Relaxed structures from a DFT study of these cases:
- methoxo(methyl)bis(methylcyclopentadienyl)hafnium adsorbed on amorphous HfO2 with 6.7 F per nm²
- the reaction F* + Hf(MeCp)2Me(OMe) → OMe* + Hf(MeCp)2MeF (Hf(MeCp)2Me(OMe) = methoxo(methyl)bis(methylcyclopentadienyl)hafnium) on amorphous HfO2 with 6.7 F per nm²
- the reaction Hf(MeCp)2Me(OMe) → Hf(MeCp)2(OMe)* + Me* (Hf(MeCp)2Me(OMe) = methoxo(methyl)bis(methylcyclopentadienyl)hafnium) on amorphous HfO2 with 6.7 F per nm²
- the reaction F* + Hf(MeCp)2Me(OMe) → Me* + Hf(MeCp)2F(OMe) (Hf(MeCp)2Me(OMe) = methoxo(methyl)bis(methylcyclopentadienyl)hafnium) on amorphous HfO2 with 6.7 F per nm²

They can include metastable forms and reference structures, such as a clean host or a free molecule. Learned potentials proposed many of the starting structures, and made any amorphous part.

A slab (CF7H9Hf28O56), relaxed in r2SCAN+rVV10 with the first 49 atoms held:
101
Lattice="11.0452 0 0 -0.3012 10.8186 0 0 0 35" pbc="T T F"
H 3.936 6.808 6
O 4.146 7.474 6.655
H 0.503 1.544 7.021
H 2.618 3.776 7.006
O 1.034 0.885 7.479
O 1.971 3.436 7.627
H 6.892 8.544 7.691
O 1.544 9.102 7.87
O 9.528 8.735 8.066
Hf 3.057 7.979 8.209
H 4.377 10.627 8.22
O 2.018 6.307 8.3
O 4.565 9.685 8.312
O 6.901 8.256 8.61
Hf -0.088 9.996 8.558
O 10.165 4.413 8.75
Hf 2.333 1.742 8.914
O 4.261 1.958 8.916
Hf 1.026 4.792 8.981
H 6.879 6.044 8.958
O 9.872 0.572 9.287
O 6.962 5.309 9.578
O 7.57 2.533 9.751
Hf 8.725 8.243 9.782
O 1.72 0.124 9.932
Hf 5.617 9.168 10.042
O 1.548 3.061 10.13
Hf 8.717 4.309 10.109
O 3.958 7.954 10.117
Hf 5.618 2.347 10.356
O 9.403 6.454 10.39
O 10.53 9.066 10.431
O 5.564 0.263 10.567
Hf 8.797 1.012 10.78
O 7.66 9.826 10.836
O 0.983 5.385 10.872
O 5.046 4.194 10.951
O 6.887 7.56 10.973
O 9.74 2.813 11.216
Hf 6.206 5.764 11.69
O 1.466 8.172 11.661
Hf 0.732 10.249 11.7
Hf -0.152 6.857 11.828
Hf 0.517 3.438 11.92
O 7.726 4.499 11.956
O 4.279 2.08 12.061
O 6.846 1.814 12.203
Hf 3.387 7.977 12.179
O 5.192 9.052 12.168
O 9.944 0.188 12.27
O 0.975 1.497 12.356
O 4.18 6.145 12.361
O 10.298 5.041 12.611
O 2.766 10.195 12.584
Hf 5.161 0.323 12.652
Hf 7.389 8.703 12.745
Hf 4.037 3.961 12.814
O 9.404 8.118 12.823
O 2.05 4.098 13.189
O 6.855 6.837 13.391
O 6.706 10.458 13.512
Hf 7.39 3.178 13.608
O 5.776 4.395 13.656
O 0.41 9.894 13.732
O 0.4 6.852 13.934
Hf 10.736 1.063 14.002
O 2.976 8.088 14.23
O 8.8 1.779 14.345
O -0.042 3.144 14.255
O 3.794 2.726 14.539
O 4.445 0.106 14.554
Hf 10.298 5.131 14.597
O 8.312 4.735 14.749
Hf 10.126 8.611 14.776
Hf 2.222 10.105 14.758
O 7.855 8.667 14.925
O 1.535 1.176 15.036
O 6.402 1.897 14.967
Hf 1.919 3.309 15.131
Hf 7.788 0.226 15.184
Hf 7.484 6.597 15.247
O 3.309 5.161 15.389
Hf 1.92 6.844 15.398
O 9.514 10.513 15.361
O 9.479 6.82 15.624
F 5.485 7.117 15.792
Hf 4.632 1.606 15.908
O 0.844 5.023 15.851
O 0.957 8.607 15.863
F 3.356 0.025 16.649
F 6.451 0.172 16.736
F 5.241 3.486 16.79
Hf 4.649 5.471 16.804
F 2.872 2.649 16.874
F 6.798 5.541 16.916
F 3.161 7.072 17.041
O 4.243 5.321 18.652
H 2.695 6.416 19.453
C 3.366 5.592 19.712
H 2.772 4.704 19.942
H 3.941 5.871 20.599

A molecule (C13FH17Hf), relaxed in r2SCAN+rVV10:
32
C13FH17Hf
F 1.31 0.547 -1.303
Hf -0.232 -0.162 -0.383
C 0.769 -1.152 1.668
C 1.648 -1.544 0.629
C 3.066 -1.114 0.457
C 0.924 -2.4 -0.228
C -0.382 -2.576 0.3
C -0.477 -1.811 1.478
H 1.026 -0.5 2.49
H 3.302 -0.954 -0.595
H 3.746 -1.875 0.848
H 3.265 -0.183 0.989
H 1.298 -2.828 -1.146
H -1.165 -3.173 -0.139
H -1.34 -1.734 2.121
C -1.022 1.526 1.277
C -0.484 2.284 0.21
C 0.729 3.153 0.258
C -1.3 2.047 -0.921
C -2.353 1.178 -0.547
C -2.183 0.851 0.813
H -0.628 1.494 2.282
H 0.444 4.205 0.338
H 1.332 3.033 -0.642
H 1.354 2.913 1.119
H -1.122 2.438 -1.912
H -3.132 0.812 -1.196
H -2.824 0.21 1.398
C -1.263 -1.057 -2.166
H -1.448 -0.28 -2.916
H -0.627 -1.818 -2.628
H -2.227 -1.531 -1.955

A slab (CF7H9Hf28O55), relaxed in r2SCAN+rVV10 with the first 49 atoms held:
100
Lattice="11.0452 0 0 -0.3012 10.8186 0 0 0 35" pbc="T T F"
H 3.936 6.808 6
O 4.146 7.474 6.655
H 0.503 1.544 7.021
H 2.618 3.776 7.006
O 1.034 0.885 7.479
O 1.971 3.436 7.627
H 6.892 8.544 7.691
O 1.544 9.102 7.87
O 9.528 8.735 8.066
Hf 3.057 7.979 8.209
H 4.377 10.627 8.22
O 2.018 6.307 8.3
O 4.565 9.685 8.312
O 6.901 8.256 8.61
Hf -0.088 9.996 8.558
O 10.165 4.413 8.75
Hf 2.333 1.742 8.914
O 4.261 1.958 8.916
Hf 1.026 4.792 8.981
H 6.879 6.044 8.958
O 9.872 0.572 9.287
O 6.962 5.309 9.578
O 7.57 2.533 9.751
Hf 8.725 8.243 9.782
O 1.72 0.124 9.932
Hf 5.617 9.168 10.042
O 1.548 3.061 10.13
Hf 8.717 4.309 10.109
O 3.958 7.954 10.117
Hf 5.618 2.347 10.356
O 9.403 6.454 10.39
O 10.53 9.066 10.431
O 5.564 0.263 10.567
Hf 8.797 1.012 10.78
O 7.66 9.826 10.836
O 0.983 5.385 10.872
O 5.046 4.194 10.951
O 6.887 7.56 10.973
O 9.74 2.813 11.216
Hf 6.206 5.764 11.69
O 1.466 8.172 11.661
Hf 0.732 10.249 11.7
Hf -0.152 6.857 11.828
Hf 0.517 3.438 11.92
O 7.726 4.499 11.956
O 4.279 2.08 12.061
O 6.846 1.814 12.203
Hf 3.387 7.977 12.179
O 5.192 9.052 12.168
O 9.941 0.186 12.271
O 0.973 1.495 12.354
O 4.181 6.144 12.36
O 10.299 5.04 12.61
O 2.766 10.194 12.584
Hf 5.161 0.324 12.651
Hf 7.389 8.705 12.744
Hf 4.037 3.961 12.816
O 9.403 8.116 12.821
O 2.05 4.092 13.187
O 6.85 6.841 13.394
O 6.704 10.459 13.515
Hf 7.39 3.18 13.609
O 5.776 4.397 13.66
O 0.41 9.893 13.731
O 0.401 6.853 13.933
Hf 10.735 1.062 14.001
O 2.975 8.084 14.23
O 8.799 1.779 14.343
O -0.042 3.143 14.255
O 3.798 2.723 14.54
O 4.446 0.107 14.553
Hf 10.302 5.131 14.596
O 8.317 4.737 14.743
Hf 10.126 8.613 14.774
Hf 2.223 10.103 14.757
O 7.865 8.671 14.92
O 1.536 1.173 15.03
O 6.404 1.905 14.976
Hf 1.919 3.302 15.13
Hf 7.788 0.229 15.186
Hf 7.494 6.603 15.246
O 3.308 5.154 15.373
Hf 1.917 6.847 15.403
O 9.515 10.516 15.362
O 9.485 6.821 15.625
O 0.849 5.022 15.849
F 5.529 7.172 15.844
Hf 4.632 1.599 15.911
O 0.958 8.607 15.863
F 3.355 0.015 16.645
F 6.441 0.171 16.732
Hf 4.668 5.475 16.747
F 5.222 3.493 16.809
F 2.869 2.632 16.869
F 6.801 5.509 16.892
F 3.201 7.069 17.015
H 3.083 4.862 18.924
C 4.102 5.259 18.853
H 4.766 4.56 19.371
H 4.111 6.216 19.383

A molecule (C13FH17HfO), relaxed in r2SCAN+rVV10:
33
C13FH17HfO
F 1.045 1.745 -1.248
Hf 0.38 0.422 0.006
C -1.965 0.569 0.929
C -1.807 1.707 0.096
C -2.531 1.997 -1.178
C -0.83 2.53 0.705
C -0.375 1.904 1.884
C -1.083 0.682 2.025
H -2.63 -0.26 0.736
H -1.854 2.404 -1.931
H -3.324 2.731 -1.016
H -2.99 1.098 -1.586
H -0.447 3.45 0.289
H 0.371 2.292 2.56
H -0.971 -0.03 2.828
C 1.481 -1.391 1.38
C 1.942 -1.62 0.059
C 1.653 -2.816 -0.781
C 2.714 -0.5 -0.313
C 2.775 0.396 0.788
C 2.024 -0.162 1.839
H 0.858 -2.065 1.95
H 2.467 -3.541 -0.707
H 1.539 -2.542 -1.83
H 0.736 -3.309 -0.46
H 3.158 -0.336 -1.283
H 3.279 1.35 0.798
H 1.871 0.271 2.815
C -1.53 -1.414 -1.888
O -0.48 -0.768 -1.253
H -1.688 -0.996 -2.889
H -2.47 -1.312 -1.328
H -1.32 -2.484 -1.998

A slab (C14F8H26Hf29O56), relaxed in r2SCAN+rVV10 with the first 49 atoms held:
133
Lattice="11.0452 0 0 -0.3012 10.8186 0 0 0 35" pbc="T T F"
H 3.936 6.808 6
O 4.146 7.474 6.655
H 0.503 1.544 7.021
H 2.618 3.776 7.006
O 1.034 0.885 7.479
O 1.971 3.436 7.627
H 6.892 8.544 7.691
O 1.544 9.102 7.87
O 9.528 8.735 8.066
Hf 3.057 7.979 8.209
H 4.377 10.627 8.22
O 2.018 6.307 8.3
O 4.565 9.685 8.312
O 6.901 8.256 8.61
Hf -0.088 9.996 8.558
O 10.165 4.413 8.75
Hf 2.333 1.742 8.914
O 4.261 1.958 8.916
Hf 1.026 4.792 8.981
H 6.879 6.044 8.958
O 9.872 0.572 9.287
O 6.962 5.309 9.578
O 7.57 2.533 9.751
Hf 8.725 8.243 9.782
O 1.72 0.124 9.932
Hf 5.617 9.168 10.042
O 1.548 3.061 10.13
Hf 8.717 4.309 10.109
O 3.958 7.954 10.117
Hf 5.618 2.347 10.356
O 9.403 6.454 10.39
O 10.53 9.066 10.431
O 5.564 0.263 10.567
Hf 8.797 1.012 10.78
O 7.66 9.826 10.836
O 0.983 5.385 10.872
O 5.046 4.194 10.951
O 6.887 7.56 10.973
O 9.74 2.813 11.216
Hf 6.206 5.764 11.69
O 1.466 8.172 11.661
Hf 0.732 10.249 11.7
Hf -0.152 6.857 11.828
Hf 0.517 3.438 11.92
O 7.726 4.499 11.956
O 4.279 2.08 12.061
O 6.846 1.814 12.203
Hf 3.387 7.977 12.179
O 5.192 9.052 12.168
O 9.94 0.187 12.265
O 0.973 1.498 12.354
O 4.181 6.144 12.364
Hf 5.199 0.322 12.649
O 10.294 5.04 12.607
O 2.755 10.169 12.565
Hf 4.032 3.958 12.806
O 9.4 8.115 12.807
Hf 7.37 8.729 12.77
O 2.043 4.108 13.191
O 6.852 6.843 13.407
Hf 7.386 3.186 13.615
O 6.682 10.464 13.6
O 5.772 4.393 13.651
O 0.406 9.885 13.721
O 0.405 6.848 13.931
Hf 10.719 1.056 13.989
O 2.974 8.086 14.244
O -0.054 3.142 14.25
O 8.792 1.781 14.354
O 4.364 0.188 14.491
O 3.794 2.764 14.543
Hf 10.295 5.127 14.59
Hf 10.108 8.599 14.742
Hf 2.209 10.105 14.722
O 8.31 4.736 14.758
O 7.882 8.649 14.909
O 1.521 1.179 15.021
O 6.426 1.962 15.069
Hf 1.908 3.3 15.118
Hf 7.807 0.284 15.316
Hf 7.491 6.618 15.266
O 9.532 10.494 15.323
O 3.3 5.17 15.413
Hf 1.899 6.853 15.405
O 9.495 6.809 15.628
F 5.461 7.108 15.791
Hf 4.611 1.592 15.898
O 0.836 5.015 15.853
O 0.94 8.599 15.872
F 5.766 10.814 16.508
F 3.005 10.809 16.629
H 8.817 2.841 16.718
Hf 4.631 5.498 16.8
F 2.848 2.62 16.869
F 5.154 3.501 16.882
F 6.762 5.485 16.886
F 3.151 7.048 17.083
H 10.955 1.443 17.261
O 8.359 0.946 17.432
H 6.657 8.715 17.413
H 8.38 8.201 17.488
C 8.362 2.374 17.595
H 7.344 2.758 17.694
H 10.758 9.391 17.691
H 4.551 9.379 18.009
H 1.43 1.219 18.092
C 7.527 8.577 18.061
C 0.367 1.402 18.253
H 8.943 2.656 18.477
H 5.58 1.271 18.622
H 0.26 2.371 18.741
F 4.323 5.382 18.681
C 10.438 9.768 18.652
H 7.267 7.806 18.796
C 10.829 0.297 19.061
C 4.612 9.231 19.086
Hf 8.044 10.515 19.097
H 4.879 8.194 19.289
C 6.051 0.728 19.427
H 3.606 9.391 19.485
H 9.783 7.931 19.727
C 9.95 8.998 19.736
C 5.565 10.179 19.731
C 10.334 0.368 20.388
C 6.931 1.304 20.376
H 7.242 2.337 20.41
C 9.707 9.866 20.814
C 6.369 9.91 20.873
H 10.284 1.264 20.992
C 7.296 0.289 21.286
H 6.456 8.946 21.354
H 9.338 9.582 21.787
H 7.95 0.41 22.134
